First-principles data

Calculations on Cd<sub>3</sub>Se<sub>3</sub>I<sub>4</sub> in Pm with HSE06 yield a calculated smallest direct band-gap energy E<sub>g</sub>,dir of 2.17 eV, a mass density of 3.98 g/cm³ and a signed distance to the hull of all other phases (positive above) of 34 meV per atom.
Calculations on OsLa2I2 in R-3m, rhombohedral with PBE yield a V/N of 38.1 Å³/atom.